Simulation summary

Crystal, Space group, Case, Method, Remark, Result
a-In–Ga–Zn–O with cation ratio In:Ga:Zn = 2:1:3, -, "O atom (neighbours Ga at 1.89 Å (which has 4 O), Zn at 2.07 Å (5 O), Zn at 2.09 Å (4 O), In at 2.20 Å (6 O)), pristine, quenched model 5", HSE06 ΔSCF on r²SCAN geometries, not checked against measurements; a learned potential made the glass, "EB(O 1s) − ⟨EB(O 1s, defect-free film)⟩ -0.13 eV"
the product complex of the gas-phase ligand exchange SiF3CH3 + Al(CH3)3 → SiF2(CH3)2 + Al(CH3)2F, -, singlet, PBE0-D3(BJ)//ωB97X-D3(BJ), not checked against measurements, "H_rel (298 K, separated reactants as zero) -107.2 kJ/mol"
NiSi, No. 62, "F-O pair (F off-centre on a vacant Si site and O off-centre on a vacant Ni site), MnP type structure, 96-site supercell, 2.45 Å apart, on lattice sites 2.31 Å apart, sharing no host neighbours, F beside 3 Ni, O beside 2 Si", RPBE on rescaled r²SCAN geometries, "not checked against measurements; may include binding to the vacancies beside the guests; the interaction reaches far, so further shells and periodic images may matter", pair binding energy (positive when binding is favorable) 0.675 eV
"initially bare GaAs(110), after adsorbing 1.5 F per nm²", -, "reaction 1/2 F2(g) → F(surface), 1.35 nm² cell", HSE06//r²SCAN+rVV10, "r2SCAN+rVV10 missed its lab check on metals; a rebuilt layer, which a real surface needn't reach", "integral reaction energy at this coverage, averaged from zero coverage -3.08 eV"
ordered Hf0.5Zr0.5O2, No. 4, "Er_Zr center, ordered phase of the alloy", r²SCAN, -, "Q_Bader(Er), q = +1 2.22 e; Q_Bader(Er), q = -1 2.21 e"
non-crystalline Ga-Zn oxide of metal composition Ga:Zn = 1:5, -, "Zn atom (bonded to 4 O; 2.67 Å from the defect) at interstitial H (charge +1; as a hydroxyl; nearest metals Zn at 2.5 Å, Zn at 2.6 Å, Zn at 2.6 Å, Zn at 2.7 Å and Zn at 2.7 Å)", LAK on r²SCAN geometries, such values missed their lab check; a learned potential made the glass; includes a lasting rearrangement of the glass, ⁶⁷Zn quadrupolar coupling constant C_Q 26.4 MHz
2H-MoS2, No. 194, Fe_Mo center, DD-RSH-CAM, less sure for a partly filled d or f shell; this method missed its lab check, (−/2−) defect level below the bottom of the conduction band 0.36 eV
wurtzite GaN co-doped with Ca (8.33% of cation sites) and Zr (8.33% of cation sites), -, "(0001) layer, 0% biaxial strain, one quasi-random Ga40Ca4Zr4N48 structure, lowest polarization-inversion path found with no constraint on the path, 48 formula units", PBEsol, not checked against measurements, ferroelectric switching barrier 86.8 meV per formula unit
amorphous HfO2 with 6.7 OH per nm², -, "surface Hf atom (bonded to 6 O, and to I of the adsorbate; 3.1 Å below the adsorbate-free surface's top heavy atom) beside intact adsorbed SiI4, coverage 0.84 per nm²", PBEsol ΔSCF on r²SCAN+rVV10 geometries, "its lab check passed, but had no case like this; one small patch, and a learned potential made the glass; its calibration, in a metal, may not carry over; at best metastable, as a reacted form is lower; less sure for a transition metal in a compound", "Hf 4f7/2 BE (vs. E_vac of the adsorbate-free surface, one-point calibration to experiment) 20.54 eV"
hydrogen interstitial (H_i) in amorphous In-Sn oxide with In:Sn = 5:1, -, mean over 8 sites with 3 In around the hydroxyl's O, HSE06, a learned potential made the glass; not checked against measurements, "minimum single-hop proton migration barrier to another O, q = +1 0.65 eV"
Nb2O5 glass, -, "reaction Nb-O + CH3OH → Nb-OCH3 + H-O of one molecule with one Nb-O bond, for cleavage of one 2.05 Å bond selected for a low transition-state energy, where the attacked Nb has 6 O neighbors and the departing O has 2 Nb neighbors, with an Nb–O–Nb angle of 135°", r²SCAN+rVV10, a learned potential made the glass; the attacked bond doesn't fully break, "zero-point correction to ETS, with the free gas and the empty glass as reference -0.01 eV; ZPE-corrected minus uncorrected reaction energy (both measured from the free gas and the empty glass) 0.08 eV"
reaction Si2H6* → 2 SiH3* on Si-terminated NiSi2(111) precovered with 15.6 Ni per nm², -, surface cell area 1.15 nm², rev-vdW-DF2, the surface itself rearranges, "Si–Si separation in the transition state of the bond undergoing scission 2.99 Å; ν‡ (magnitude of the imaginary frequency, fixed slab) 158 cm-1; net Bader charge of the adsorbate at the transition state 0.39 e; zero-point energy contribution to the forward activation barrier -0.07 eV"
"interstitial cobalt impurity in amorphous hydrogenated carbon (a-C:H, 36% H)", -, "charge state 0, averaged over cells", PBEsol on r²SCAN geometries, "not checked against measurements; the glass is a bond-switching model; charge or spin leaves the guest in some cells; the glass settles at the lowest site, which raises the barrier; a lower path may be missing", ΔE‡ for 10 Å migration from the lowest-energy site 2.26 eV
supported 2-atom In cluster on adsorbate-free C54-TiSi2(001), -, -, r²SCAN+rVV10, "the thin slab distorts; the surface is metastable, as it has a lower form; this method missed its lab check; reactions weren't searched for, so a lower one may exist", energy of the configuration with broken surface bonds relative to the lowest-energy intact one -0.08 eV
Zn_Hf near the a-HfO2/a-InGaZn4O7 interface, -, "distance to interface 1 = 2.5 Å, in a-HfO2, O coordination number 7", HSE06, one site in one model; involves a charge at which the stack's own anions bond to each other; not converged with the cell's size; this method missed its lab check, thermodynamic charge-state transition energy (+2/-2) measured from the valence band top of amorphous InGaZn4O7 1.75 eV; depth of the (+2/-2) defect level below the conduction band edge of amorphous InGaZn4O7 0.73 eV; thermodynamic charge-state transition energy (+2/-2) measured from the valence band top of amorphous HfO2 1.52 eV; depth of the (+2/-2) defect level below the conduction band edge of amorphous HfO2 4.03 eV
a-InGaZnO4 cooled at a rate of 3 × 10¹² K/s, -, "O atom (bonded to 2 In and 2 Zn; 2.62 Å from the defect) at an O vacancy holding one H (charge -1; as H on metal; the missing O was bonded to 2 In and 2 Zn; nearest metals In at 1.7 Å, Zn at 1.9 Å, In at 2.1 Å, Zn at 2.4 Å and Ga at 3.4 Å)", HSE06 on r²SCAN geometries, "such values missed their lab check; a learned potential made the glass; it may ionize in a larger cell; metals trap two of the electrons, and in HSE06 such forms are almost never as stable as charge +1", ¹⁷O quadrupolar coupling constant C_Q 2.42 MHz
amorphous In-Ga-Zn oxide (In:Ga:Zn = 10:1:1), -, "Ga atom (with a share of the trapped electrons; neighbours O at 1.88, 1.89 and 1.89 Å; nearest metal In at 2.75 Å; 1.5 Å from the defect) at an O vacancy (charge 0; the missing O was bonded to 2 In and 1 Ga; nearest metals Ga at 1.5 Å, In at 1.6 Å, In at 2.3 Å, In at 3.2 Å and In at 3.5 Å)", r²SCAN, not checked against measurements; a learned potential made the glass; with the core hole its sign may differ, "Ga 1s binding energy shift in the initial-state approximation, relative to the Ga mean in the pristine film 0.54 eV; initial-state Ga 1s core-level shift (CLS) from the same atom's binding energy in the pristine structure 0.50 eV"
the reaction AlH(CH3)2* → AlH(CH3)* + CH3* on Al/Ni-terminated NiAl(110) precovered with 5.3 CH3 per nm², -, 0.94 nm² cell, RPBE//rev-vdW-DF2, -, "activation energy from the adsorbed reactant 0.62 eV; reverse activation barrier from the separately adsorbed products 0.27 eV; energy of the activated complex relative to the reactant in the gas phase -0.29 eV; transition-state destabilization relative to the clean surface, both energies referenced to the gas (positive = less stable) 0.25 eV"
ZrF4(s), C2/c, etch reaction ZrF4(s) + Hacnac(g) → ZrF3(acnac)(g) + HF(g) (acnac = 4-iminopent-2-en-2-olate), RPBE//r²SCAN+rVV10, only r2SCAN+rVV10 has a lab check's verdict, energy of the overall reaction per atom removed 0.57 eV
"hydroxylated β-Ga2O3(010), with 5.8 terminal OH and 5.8 bridging OH per nm²", -, "O atom (in C4H10GaO3; bonded to C and O) of the adsorbed product of the step O-GaEt2* + O3 → O-GaEt(CH2CH2-OOOH)* (earlier: GaEt3 binds at O-H and loses Et as C2H6), coverage 0.73 per nm²", r²SCAN ΔSCF on r²SCAN+rVV10 geometries, "not checked against measurements; the product may have lower forms; less sure, as electrons probably drifted into a level that the hole pulls down", O 1s binding energy shift relative to O bonded to O in gas-phase O3 -3.19 eV; O 1s binding-energy shift due to final-state effects (relative to O bonded to O in O3 gas) -2.29 eV
α-quartz SiO2, P3221, "Al on Si's site next to Sn on Si's site, charge +1, spin 1, about C1 symmetry, nucleus: O with 2 Si at 1.59 to 1.64 Å, 4.72 Å from the atom with the most spin", HSE06, "HSE06, which gave the structure, may spread the hole too far", a_iso(¹⁷O) -6.68 MHz; ¹⁷O dipolar hyperfine coupling T (A∥ = a_iso + 2T) -7.78 MHz; electric quadrupole interaction constant eQV_zz/h of O-17 -4.71 MHz; EFG asymmetry (Vxx − Vyy)/Vzz 0.45; local spin population from Voronoi analysis 0.085 electrons; integrated s spin density inside the atomic PAW sphere 0.002 electrons
Ge at the coincidence interface of Rh(111) with Ti-terminated TiN(111), -, "one solute atom per 1.00 nm², matched at 16:13 surface cells, rotated by 13.9°, TiN strained by -0.4% and -0.4%", PBEsol, "the same calculation in r2SCAN missed its lab check; an idealized interface, with no sites tried inside the TiN; the conductor would break within itself first", "Rice-Wang change in work of separation per solute atom, solute on the Rh fracture surface (negative if embrittling) -0.93 eV"
AlN, -, "C_N–H_i pair, charge +4, C1 symmetry, local vibrational mode: the 4th highest of 4, mainly a stretch of N-C", r²SCAN, the structure may be metastable in r2SCAN; may lie within the host's longitudinal optical band, "fraction of the mode's kinetic energy localized on the defect's C atom 0.48; modal KE fraction (N neighbour, 1.50 Å from defect C) 0.34; modal KE fraction (Al neighbour, 1.90 Å from defect C) 0.04; polar angle θ of the displacement relative to c (defect C) 17 degrees"
N vacancy with added F near the Al2O3/GaN(0001) interface, -, "N-face GaN(000-1)/Al2O3, interface no. 2, 6.2 Å on the GaN side", TASK, one site in one model; a metastable level in HSE06; the same calculation in HSE06 missed its lab check, (+2/+1) charge transition level above the VBM of GaN 2.67 eV; (+1/0) charge transition level above the VBM of GaN 1.99 eV
amorphous In-Ga-Zn oxide (In:Ga:Zn = 1:4:1), -, "Ga atom (bonded to 5 O; 3.35 Å from the defect) at interstitial H (charge -1; as H on metal; nearest metals Ga at 1.7 Å, Zn at 1.8 Å, Ga at 2.8 Å, Ga at 3.0 Å and Ga at 3.1 Å)", LAK on r²SCAN geometries, such values missed their lab check; a learned potential made the glass; usually not the lowest form at this charge, quadrupole interaction constant C_Q of the ⁷¹Ga nucleus 17.5 MHz
otherwise hydrogen-terminated 4H-SiC(11-20) surface, -, "reaction SiCl2(g) + CH3* → CH2(SiHCl2)* (insertion in a surface bond) at a surface Si atom, one C neighbour carrying H, 1.07 nm² slab cell", HSE06-D3(BJ)//r²SCAN+rVV10 with a CCSD(T) cluster correction, not checked against measurements; a higher saddle may lie on the way, activation energy Ea measured from the adsorbed state 2.24 eV; ΔETS (vs. separated reactants) 1.58 eV; activation barrier for the reverse reaction 3.50 eV; effective activation barrier E_eff (maximum height of any state above any preceding state) 2.24 eV
"SiMe3Cl adsorbed on fluorinated monoclinic ZrO2(001), with 7.5 bridging F per nm²", -, "molecular adsorption, coverage 0.93 nm⁻²", r²SCAN+rVV10, "at best metastable, as a reacted form is lower in r2SCAN+rVV10", minimum Cl-Zr distance between adsorbate Cl and surface Zr 2.85 Å; largest change in d(Si–Cl) from the free to the adsorbed molecule 0.052 Å
H interstitial in amorphous In-Ga-Zn-O (In:Ga:Zn = 1:3:2), -, "168-atom supercell, sample 1", HSE06 (relaxed in HSE06) + transition-state theory with r²SCAN prefactors, "a learned potential made the glass; the activation energy is too high, to judge by measurements", "log10 of the pre-exponential factor of the diffusion coefficient in cm²/s, q = +1, from 100 to 400 °C -1.4"
gaseous SiHFI, -, name: fluoroiodosilyl radical, binary-encounter-Bethe (BEB) theory on G0W0 levels//ωB97X-D3(BJ), not checked against measurements, total ionisation cross section σ_ion for 70 eV electrons 9.71 Å²; total ionisation cross section σ_ion for 100 eV electrons 9.17 Å²; total ionisation cross section σ_ion for 200 eV electrons 7.03 Å²; total ionisation cross section σ_ion for 500 eV electrons 4.04 Å²; total ionisation cross section σ_ion for 1000 eV electrons 2.43 Å²
β-Si3N4(0001) with 6.0 NH2/nm² and 6.0 NH/nm², -, "band of the N-H stretch of hydrogen-bonded NH bonded to two Si (one mode per cell) at the reacting site after the step N-H* + HfBr4 → N-HfBr3* + HBr, cell area 1.5 nm²", PBEsol, such values missed their lab check in r2SCAN+rVV10; the product may have lower forms, ν̃_harm 2803 cm-1
H_O in the TiN(001)/a-HfO2/TiN(001) stack, -, "d = 1.8 Å from the electrode's outermost plane, interface 1, 2 Hf + 1 Ti coordination, 8.6×10¹³ cm^-2", r²SCAN, one site in one model; not checked against measurements, E_f at the electrode's EF (H2 and O2 molecule references) 5.14 eV
atomic H adsorbed on Al-terminated Al3Ta(110) precovered with 3.6 N(CH3)2 per nm², -, 1.4 nm² cell, rev-vdW-DF2, -, q_ads (Bader) -0.66 e; adsorption-induced work function shift Δφ -0.05 eV; highest-frequency harmonic mode of the adsorbate 1689 cm-1